Relaxed structures from a DFT study of randomly placed Co vacancies in Co2Si (Pnma); 6.2 per 100 lattice sites, or 9% of the Co sites, begun with parallel moments

They can include metastable forms, forms that only their symmetry keeps from distorting, and reference structures, such as a clean host or a free molecule. Many lattices were held, and may come from another functional. Learned potentials proposed many of the starting structures, and made any amorphous part.

A periodic cell (116 Co and 64 Si atoms, net moment 11.1 μB), relaxed in PBEsol with the lattice free:
180
Lattice="-9.5724 -3.6552 -6.9284 -9.4907 3.6722 6.8063 -0.0538 10.9885 -6.8662" pbc="T T T"
Co -7.04 8.278 -11.867
Co -11.815 8.251 -11.818
Si -8.134 6.398 -11.068
Co -10.41 6.413 -10.809
Co -8.835 4.581 -9.895
Co -8.73 8.223 -9.92
Si -11.161 4.711 -9.58
Si -10.995 8.211 -9.623
Si -6.283 8.241 -9.605
Co -7.422 6.397 -8.798
Co -9.754 -0.893 -8.471
Co -9.753 2.742 -8.482
Co -14.441 6.417 -8.545
Co -14.509 10.072 -8.535
Co -5.019 6.412 -8.368
Co -9.839 6.456 -8.431
Co -5.019 10.058 -8.405
Si -13.411 8.247 -7.767
Si -8.657 0.932 -7.682
Si -13.396 4.516 -7.723
Si -8.659 4.614 -7.616
Si -3.881 8.232 -7.571
Si -8.796 8.37 -7.633
Co -11.151 0.92 -7.43
Co -15.856 8.254 -7.449
Co -11.191 8.275 -7.395
Co -11.098 4.57 -7.325
Co -6.366 4.581 -7.302
Co -6.486 8.257 -7.333
Co -12.741 6.401 -6.558
Co -12.744 10.092 -6.552
Co -8.043 -0.935 -6.496
Co -12.738 2.741 -6.521
Co -8.03 2.797 -6.468
Co -8.152 6.49 -6.451
Co -17.535 10.07 -6.537
Co -7.986 10.105 -6.476
Co -3.277 6.39 -6.364
Co -3.289 10.093 -6.387
Si -15.245 6.425 -6.271
Si -15.262 10.078 -6.254
Si -10.541 -0.881 -6.174
Si -10.486 2.718 -6.209
Si -5.838 6.416 -6.159
Si -10.407 9.989 -6.226
Si -5.726 10.09 -6.195
Si -10.497 6.492 -6.111
Si -1.004 10.069 -6.147
Si -5.8 2.763 -6.042
Co -14.14 4.562 -5.482
Co -14.132 8.246 -5.466
Co -9.379 -2.737 -5.401
Co -9.401 0.912 -5.391
Co -4.682 8.223 -5.369
Co -9.424 4.631 -5.346
Co -4.649 4.56 -5.203
Co -11.735 8.24 -5.064
Co -16.503 4.596 -5.038
Co -11.788 4.58 -5.025
Co -7.058 4.595 -4.962
Co -16.542 8.209 -5.032
Co -7.117 8.23 -4.986
Co -11.754 11.903 -5.05
Co -6.989 11.94 -4.983
Co -2.233 4.546 -4.906
Co -2.303 8.278 -4.916
Si -12.85 2.686 -4.258
Si -12.883 6.424 -4.265
Si -12.914 -0.936 -4.207
Si -8.064 -0.826 -4.22
Si -8.124 2.686 -4.237
Si -8.328 6.436 -4.151
Si -12.876 10.07 -4.243
Si -8.143 10.101 -4.197
Si -17.745 6.296 -4.144
Co -15.161 2.777 -4.01
Si -3.646 2.881 -3.993
Si -3.445 6.278 -4.034
Co -15.146 6.424 -3.976
Co -15.155 10.084 -3.973
Si -3.403 10.177 -4.03
Co -10.338 -0.939 -3.907
Co -5.615 -0.911 -3.898
Co -10.394 2.805 -3.936
Co -5.7 6.413 -3.921
Co -0.951 6.49 -3.871
Co -5.667 10.038 -3.939
Co -10.397 10.072 -3.941
Co -13.571 0.913 -3.099
Co -8.819 0.947 -3.056
Co -13.45 4.591 -3.07
Co -13.472 8.24 -3.059
Co -13.486 11.88 -3.052
Co -8.723 11.946 -3.059
Co -3.917 0.875 -2.992
Co -8.634 4.537 -3.008
Co -8.7 8.295 -3.01
Co -3.997 8.257 -3.043
Si -11.075 0.925 -2.909
Si -15.841 0.968 -2.876
Si -6.192 0.999 -2.906
Si -6.017 4.446 -2.916
Si -10.907 4.746 -2.9
Si -10.945 8.11 -2.895
Si -15.725 4.605 -2.788
Si -1.244 4.584 -2.752
Si -15.756 8.26 -2.799
Si -10.99 11.89 -2.781
Si -6.015 11.916 -2.798
Si -6.253 8.223 -2.746
Co -12.063 -0.922 -2.046
Co -7.38 -0.86 -1.98
Co -7.316 2.71 -2.049
Co -16.874 2.779 -2.046
Co -12.094 2.753 -2.038
Co -2.548 2.775 -1.973
Co -16.877 6.436 -2.029
Co -12.144 6.42 -1.958
Co -7.289 6.369 -1.965
Co -12.103 10.032 -1.975
Co -7.303 10.123 -1.968
Co -2.584 6.412 -1.92
Co -4.925 2.794 -1.73
Co -9.726 6.409 -1.671
Co -14.487 2.787 -1.608
Co -9.703 2.781 -1.581
Co -14.505 6.426 -1.558
Co -9.712 10.072 -1.562
Co -9.728 13.722 -1.562
Si -3.852 4.631 -0.868
Si -18.106 0.912 -0.831
Si -13.311 0.937 -0.826
Si -8.62 0.868 -0.82
Si -13.392 4.612 -0.754
Si -8.572 8.228 -0.752
Si -8.57 11.894 -0.774
Si -3.845 0.937 -0.721
Si -8.558 4.598 -0.731
Si -13.387 8.248 -0.736
Co -15.813 0.908 -0.567
Co -11.109 4.598 -0.558
Co -6.259 4.568 -0.596
Co -11.013 0.899 -0.549
Co -6.297 0.934 -0.534
Co -15.915 4.62 -0.513
Co -11.089 8.232 -0.531
Co -6.29 8.251 -0.487
Co -11.114 11.897 -0.487
Co -1.551 0.914 -0.438
Co -7.936 2.697 0.351
Co -3.203 2.745 0.406
Co -12.751 2.772 0.351
Co -7.893 6.444 0.425
Co -7.972 10.071 0.441
Co -12.78 6.435 0.479
Si -15.275 2.786 0.627
Si -10.47 2.765 0.635
Si -5.655 2.771 0.613
Si -10.455 6.41 0.613
Si -5.627 6.377 0.578
Si -10.489 10.057 0.665
Co -14.09 0.938 1.41
Co -9.327 0.894 1.426
Co -14.209 4.629 1.508
Co -9.311 4.59 1.469
Co -4.545 4.588 1.463
Co -9.332 8.236 1.54
Co -9.366 11.899 1.464
Co -4.561 0.949 1.563
Co -11.771 4.585 1.841
Si -12.828 2.723 2.638
Si -8.054 2.836 2.605
Si -8.14 6.511 2.743
Co -10.333 2.754 2.915
Co -5.634 2.816 2.906
Co -10.401 6.37 2.895
Co -8.733 4.607 3.829
Si -10.992 4.56 4.092
Co -7.284 2.754 4.846
Co -12.066 2.718 4.902

A periodic cell (116 Co and 64 Si atoms, net moment 16.4 μB), relaxed in PBEsol with the lattice free:
180
Lattice="4.764 -10.9893 -0.016 9.5319 7.3278 -0.0309 -0.0449 0.0004 13.7511" pbc="T T T"
Co 11.086 -4.548 0.405
Co 6.349 -0.956 0.429
Co 1.56 -0.875 0.45
Co 11.1 2.724 0.387
Co 6.302 2.76 0.433
Co 11.171 -0.909 0.467
Si 3.929 -8.239 0.644
Si 3.843 -4.602 0.688
Si 8.428 -4.567 0.688
Si 3.835 -0.937 0.712
Si 8.629 -0.894 0.687
Si 3.659 2.744 0.707
Si 8.578 2.758 0.695
Si 8.58 6.424 0.694
Co 4.939 -10.064 1.514
Co 5.035 -6.426 1.499
Co 9.628 -6.397 1.483
Co 4.957 -2.772 1.496
Co 9.721 -2.748 1.466
Co 4.944 0.921 1.499
Co 9.734 0.926 1.462
Co 9.708 4.593 1.487
Co 7.335 -2.75 1.888
Co 12.105 -2.758 1.91
Co 2.568 -2.738 1.932
Co 2.547 0.939 1.908
Co 7.334 0.904 1.916
Co 12.131 0.923 1.871
Co 7.308 4.593 1.915
Si 6.259 -8.176 2.622
Si 6.288 -4.67 2.563
Si 10.953 -4.569 2.704
Si 1.413 -0.903 2.74
Si 11.01 -0.92 2.745
Si 10.97 2.749 2.674
Si 6.186 2.764 2.703
Si 6.264 -0.931 2.778
Co 3.955 -8.257 2.963
Co 3.994 -4.595 2.959
Co 8.671 -4.545 2.963
Co 3.98 -0.902 2.998
Co 8.748 -0.905 2.969
Co 3.892 2.766 2.972
Co 8.682 2.75 2.986
Co 8.67 6.398 3.02
Co 5.623 -2.819 3.826
Co 10.339 0.927 3.84
Co 5.602 -10.023 3.906
Co 5.592 -6.399 3.865
Co 10.331 -6.398 3.868
Co 10.346 -2.762 3.89
Co 5.622 0.918 3.866
Co 10.347 4.57 3.876
Si 3.305 -6.42 4.142
Si 8.054 -6.398 4.083
Si 3.353 -2.768 4.144
Si 8.049 -2.672 4.144
Si 3.324 0.931 4.14
Si 12.862 -2.737 4.229
Si 8.065 0.862 4.18
Si 8.101 4.587 4.268
Co 2.207 -4.592 4.941
Co 6.975 -4.577 4.91
Co 6.944 -8.218 4.979
Co 11.764 -4.568 5.02
Co 2.238 -0.922 4.952
Co 11.709 -0.932 5.004
Co 6.958 2.758 4.966
Co 4.569 -8.227 5.345
Co 9.359 -4.556 5.341
Co 4.655 -0.953 5.313
Co 9.35 2.754 5.332
Co 9.413 6.48 5.346
Co 4.593 -4.644 5.373
Co 4.566 2.751 5.367
Si 10.595 -6.413 6.144
Si 5.74 -2.772 6.123
Si 10.518 -2.666 6.147
Si 10.375 0.845 6.093
Si 10.481 4.596 6.143
Si 5.726 -6.521 6.237
Si 5.705 0.885 6.151
Si 5.758 -9.893 6.287
Co 3.168 -6.476 6.446
Co 7.982 -6.374 6.389
Co 3.229 -2.792 6.422
Co 8.014 -2.763 6.39
Co 3.25 0.884 6.404
Co 7.945 0.993 6.439
Co 6.252 -4.637 7.302
Co 10.918 -4.569 7.308
Co 1.521 -0.857 7.312
Co 6.332 -0.95 7.272
Co 6.21 2.743 7.319
Co 11.051 2.739 7.254
Si 3.719 -8.439 7.445
Co 11.047 -0.859 7.367
Si 8.478 2.927 7.442
Si 8.411 6.42 7.376
Si 8.553 -0.877 7.55
Si 3.833 -4.676 7.607
Si 8.517 -4.571 7.594
Si 3.814 -0.939 7.569
Si 3.59 2.746 7.567
Co 9.659 -2.689 8.346
Co 9.601 0.975 8.339
Co 9.679 4.639 8.322
Co 4.877 -10.043 8.417
Co 9.629 -6.446 8.359
Co 4.926 -2.782 8.37
Co 4.924 0.908 8.398
Co 12.05 -2.754 8.664
Co 12.052 0.928 8.725
Co 7.29 4.594 8.665
Co 7.205 -6.482 8.754
Co 7.293 -2.754 8.769
Co 2.537 -2.74 8.775
Co 2.507 0.946 8.777
Si 5.977 -8.252 9.547
Si 6.219 -0.845 9.529
Si 10.924 2.77 9.533
Si 6.174 -4.597 9.595
Si 10.938 -4.595 9.562
Si 1.413 -0.921 9.594
Si 10.927 -0.915 9.612
Si 6.202 2.689 9.55
Co 3.897 -4.585 9.847
Co 8.651 -0.912 9.84
Co 3.892 2.741 9.849
Co 8.639 2.792 9.785
Co 8.658 6.431 9.776
Co 8.661 -4.602 9.854
Co 3.926 -0.919 9.859
Co 10.301 -6.427 10.722
Co 10.305 -2.783 10.709
Co 10.282 0.96 10.684
Co 10.314 4.586 10.734
Co 5.589 -10.108 10.795
Co 5.555 -6.402 10.753
Co 5.58 -2.736 10.751
Co 5.498 0.909 10.761
Si 3.292 -6.526 10.913
Si 12.833 -2.633 10.856
Si 8.021 0.933 10.926
Si 8.019 -6.424 11.022
Si 3.296 -2.77 11.014
Si 8.037 -2.752 10.993
Si 3.239 0.924 11.012
Si 8.031 4.61 10.97
Co 2.16 -4.621 11.8
Co 11.708 -4.537 11.776
Co 2.193 -0.948 11.833
Co 6.975 -0.888 11.801
Co 11.599 -0.913 11.834
Co 6.911 2.736 11.777
Co 6.866 -8.24 11.883
Co 6.91 -4.569 11.9
Co 4.475 -8.248 12.053
Co 4.533 -4.608 12.199
Co 9.306 -4.547 12.232
Co 4.599 -0.982 12.232
Co 4.518 2.743 12.237
Co 9.298 2.738 12.192
Co 9.329 6.455 12.209
Si 10.424 -6.394 13.014
Si 10.408 -2.665 12.979
Si 10.396 0.842 12.961
Si 5.681 0.905 13.038
Si 10.442 4.586 13.006
Si 5.702 -9.919 13.117
Si 5.694 -6.444 13.067
Si 5.731 -2.893 13.104
Co 12.706 -2.721 13.23
Co 3.202 -6.434 13.258
Co 7.928 -6.407 13.292
Co 3.188 -2.771 13.295
Co 8.001 -2.695 13.266
Co 3.217 0.878 13.278
Co 7.953 0.92 13.265
Co 7.935 4.588 13.264

A periodic cell (116 Co and 64 Si atoms, net moment 18 μB), relaxed in PBEsol with the lattice free:
180
Lattice="-9.5333 -7.3366 -0.0023 -9.5327 7.3358 -0.0035 -0.0038 0.0012 -13.7174" pbc="T T T"
Co -7.978 -4.557 -13.278
Co -12.697 -0.942 -13.299
Co -7.959 -0.933 -13.266
Co -3.243 -0.855 -13.305
Co -12.733 2.716 -13.259
Co -12.762 -4.581 -13.233
Co -17.537 -0.933 -13.198
Co -8.033 2.734 -13.171
Si -10.469 -4.574 -12.999
Si -15.252 -0.935 -12.985
Si -10.432 -0.921 -13.022
Si -5.695 -0.908 -13.023
Si -15.228 2.74 -12.993
Si -10.518 6.41 -12.979
Si -10.486 2.752 -12.87
Si -5.748 2.756 -12.854
Co -9.352 -6.417 -12.187
Co -9.309 -2.739 -12.192
Co -4.529 -2.749 -12.196
Co -14.087 0.893 -12.168
Co -4.596 0.95 -12.169
Co -14.115 -2.765 -12.142
Co -9.323 0.898 -12.142
Co -9.433 4.558 -12.034
Co -11.689 -2.723 -11.762
Co -6.919 -2.74 -11.773
Co -16.495 0.885 -11.756
Co -11.692 0.953 -11.769
Co -2.209 0.956 -11.783
Co -6.98 0.953 -11.75
Co -7.018 4.482 -11.689
Si -3.181 -1.022 -11.08
Si -13 -4.567 -10.953
Si -8.071 -4.575 -10.982
Si -12.787 -0.88 -11.003
Si -7.979 -0.925 -10.953
Si -12.799 2.788 -11.01
Si -17.687 -1.057 -10.879
Co -5.472 -0.892 -10.761
Si -8.537 2.845 -10.827
Co -10.332 -4.546 -10.719
Co -15.091 -0.958 -10.721
Co -10.238 -0.884 -10.699
Co -15.076 2.778 -10.716
Co -10.401 6.452 -10.724
Co -3.86 -2.767 -9.871
Co -3.834 0.838 -9.86
Co -8.655 -6.433 -9.826
Co -13.288 -2.671 -9.794
Co -13.282 0.93 -9.796
Si -10.859 4.422 -9.776
Co -8.603 -2.715 -9.742
Co -8.501 0.855 -9.705
Si -6.065 1.044 -9.698
Si -10.835 1.091 -9.695
Si -6.012 4.469 -9.667
Si -6.183 -2.677 -9.568
Si -15.614 0.917 -9.574
Si -1.392 0.949 -9.566
Si -10.898 -2.679 -9.501
Co -7.32 2.832 -8.882
Co -12.061 -4.568 -8.789
Co -7.29 -4.601 -8.768
Co -2.517 -0.998 -8.818
Co -16.79 -0.941 -8.794
Co -9.706 2.75 -8.581
Co -4.926 2.757 -8.492
Co -14.423 -0.919 -8.384
Co -4.98 -0.931 -8.403
Co -14.417 2.761 -8.4
Co -9.677 6.43 -8.424
Co -9.668 -4.525 -8.337
Co -9.73 -0.895 -8.332
Si -8.591 4.586 -7.758
Si -8.586 -6.412 -7.556
Si -3.79 -2.749 -7.592
Si -3.84 0.897 -7.609
Si -13.377 -2.762 -7.522
Si -13.427 0.932 -7.529
Co -11.186 0.942 -7.455
Co -6.366 -2.804 -7.35
Si -8.615 -2.594 -7.36
Si -8.684 0.826 -7.357
Co -6.422 0.985 -7.445
Co -11.035 4.562 -7.402
Co -6.317 4.575 -7.373
Co -15.854 0.925 -7.298
Co -1.559 0.912 -7.318
Co -11.135 -2.737 -7.245
Co -3.211 -0.92 -6.45
Co -7.999 2.771 -6.512
Co -12.764 -4.646 -6.439
Co -8.009 -4.559 -6.37
Co -17.524 -0.952 -6.443
Co -12.744 -0.891 -6.437
Co -12.72 2.768 -6.444
Si -10.494 -4.57 -6.158
Si -15.253 -0.93 -6.155
Si -5.976 -0.896 -6.248
Si -10.513 -0.84 -6.151
Si -10.424 2.651 -6.215
Si -5.714 2.74 -6.204
Si -15.234 2.75 -6.168
Si -10.483 6.385 -6.184
Co -9.388 -6.43 -5.353
Co -4.638 -2.705 -5.405
Co -4.685 0.87 -5.419
Co -9.358 4.535 -5.404
Co -14.098 -2.767 -5.329
Co -14.139 0.919 -5.336
Co -9.45 -2.727 -5.186
Co -7.139 0.857 -5.077
Co -7.03 -2.746 -5.013
Co -11.719 0.933 -5.009
Co -2.269 0.888 -4.956
Co -11.754 4.6 -4.986
Co -6.974 4.576 -4.965
Co -16.544 0.937 -4.92
Si -12.859 -4.524 -4.186
Si -12.823 -0.983 -4.193
Si -3.41 -0.924 -4.168
Si -8.134 2.735 -4.202
Si -12.89 2.755 -4.178
Si -8.141 -1.016 -4.091
Si -17.638 -0.927 -4.147
Si -8.192 -4.466 -4.037
Co -10.452 -4.663 -3.895
Co -15.127 -0.937 -3.874
Co -10.351 -0.874 -3.906
Co -5.719 -0.914 -3.94
Co -5.643 2.741 -3.899
Co -15.17 2.768 -3.889
Co -10.389 2.802 -3.898
Co -10.372 6.4 -3.893
Co -8.714 -6.414 -2.967
Co -13.538 -2.753 -2.977
Co -3.98 -2.756 -2.999
Co -13.457 0.887 -3.004
Co -8.76 0.927 -3.038
Co -4.003 0.94 -3.03
Co -8.713 4.571 -2.976
Si -10.838 -2.755 -2.807
Si -6.263 -2.735 -2.743
Si -15.733 0.908 -2.715
Si -11.002 0.932 -2.742
Si -6.281 0.917 -2.749
Si -1.473 0.884 -2.712
Si -10.985 4.586 -2.676
Si -6.257 4.57 -2.692
Co -12.112 -4.549 -1.957
Co -12.027 -0.961 -1.968
Co -7.323 -4.587 -1.919
Co -16.874 -0.921 -1.888
Co -7.397 -0.91 -1.891
Co -2.599 -0.924 -1.935
Co -12.111 2.744 -1.923
Co -7.372 2.734 -1.898
Co -9.701 -4.556 -1.56
Co -14.465 -0.931 -1.499
Co -4.99 -0.905 -1.544
Co -14.48 2.742 -1.504
Co -9.734 2.741 -1.483
Co -4.984 2.764 -1.487
Co -9.73 6.404 -1.482
Si -8.646 -2.684 -0.828
Si -8.584 -6.427 -0.685
Si -13.333 -2.765 -0.702
Si -3.837 -2.747 -0.706
Si -13.324 0.898 -0.718
Si -8.641 0.855 -0.747
Si -3.843 0.951 -0.746
Si -8.63 4.567 -0.647
Co -6.358 -2.754 -0.463
Co -11.026 -2.747 -0.476
Co -15.837 0.894 -0.421
Co -11.038 0.923 -0.421
Co -1.566 0.936 -0.444
Co -6.346 0.952 -0.41
Co -11.125 4.564 -0.374
Co -6.346 4.561 -0.385
